{"formula": "BaAgO2", "sg": "P4/mmm, tetragonal", "xc": "PBEsol", "net spin moment [μ_B/atom]": 0.00}
{"formula": "YBeCCl", "sg": "Pmmn, orthorhombic", "xc": "HSE06+D3", "net spin moment [μ_B/atom]": 0.00}
{"formula": "SrZnO2", "sg": "I-42d, tetragonal", "xc": "HSE06", "net spin moment [μ_B/atom]": 0.00}
{"formula": "ordered K2Se0.5S0.5", "sg": "P4/mmm, tetragonal", "xc": "r²SCAN", "net spin moment [μ_B/atom]": 0.00}
{"formula": "Ag2Ga", "sg": "P-6m2, hexagonal", "xc": "r²SCAN", "net spin moment [μ_B/atom]": 0.00}
{"formula": "ThMn2Al3", "sg": "P6/mmm", "xc": "r²SCAN", "net spin moment [μ_B/atom]": 1.12}
{"formula": "NaTaKr2F6", "sg": "Fm-3m, cubic", "xc": "r2SCAN+rVV10", "net spin moment [μ_B/atom]": 0.00}
{"formula": "HfTiNi", "sg": "Ima2, orthorhombic", "xc": "r²SCAN", "net spin moment [μ_B/atom]": 0.00}
{"formula": "monoclinic Ga2S3", "xc": "r²SCAN", "net spin moment [μ_B/atom]": 0.00}
{"formula": "PbAcO2Cl", "sg": "Cmcm", "xc": "r²SCAN", "net spin moment [μ_B/atom]": 0.00}
{"formula": "LaThTaO6", "sg": "P-62c, hexagonal", "xc": "r²SCAN", "net spin moment [μ_B/atom]": 0.00}
{"formula": "LuPbBi", "sg": "P4/nmm, tetragonal", "xc": "r2SCAN+rVV10", "net spin moment [μ_B/atom]": 0.00}
{"formula": "Y2SiCl2", "sg": "R-3m, rhombohedral", "xc": "r2SCAN+rVV10", "net spin moment [μ_B/atom]": 0.00}
{"formula": "Ti3O4F4", "sg": "Pm, monoclinic", "xc": "r²SCAN", "net spin moment [μ_B/atom]": 0.00}
{"formula": "Li3AgH", "sg": "Pm-3m, cubic", "xc": "r²SCAN", "net spin moment [μ_B/atom]": 0.00}
{"formula": "CeThN2Te", "sg": "P4/nmm, tetragonal", "xc": "r²SCAN", "net spin moment [μ_B/atom]": 0.00}
{"formula": "Li3RhH4", "sg": "Pmmm", "xc": "r²SCAN", "net spin moment [μ_B/atom]": 0.00}
{"formula": "CsNaTe", "sg": "P4/nmm", "xc": "r2SCAN+rVV10", "net spin moment [μ_B/atom]": 0.00}
{"formula": "HoBi", "sg": "Fm-3m", "xc": "r²SCAN", "remark": "4f moments left out", "net spin moment [μ_B/atom]": 0.00}
{"formula": "Rb3HfSbS2", "sg": "Cm", "xc": "PBE", "net spin moment [μ_B/atom]": 0.00}
{"formula": "Tm2Cd6Zn", "sg": "P-1, triclinic", "xc": "r²SCAN", "remark": "4f moments left out", "net spin moment [μ_B/atom]": 0.00}
{"formula": "CaAlSiH", "sg": "P-3m1", "xc": "r2SCAN+D3", "net spin moment [μ_B/atom]": 0.00}
{"formula": "Tl2In2V2O7", "sg": "P-3m1, trigonal", "xc": "r2SCAN+rVV10", "net spin moment [μ_B/atom]": 0.00}
{"formula": "Pb2BiVO6", "sg": "Cmc21", "xc": "r²SCAN", "net spin moment [μ_B/atom]": 0.00}